Calculated properties

AlAu3 (space group No. 166) was studied in mBEEF, where its calculated band gap Eg equals 0.00 eV.